MgF₂ bulk (space group P42/mnm), etch reaction MgF2(s) + 2 NH3(g) → MgF2(NH3)2(g) | RPBE//r²SCAN+rVV10 (remark: only r2SCAN+rVV10 has a lab check's verdict) | overall reaction energy, normalized per atom removed: 1.24 eV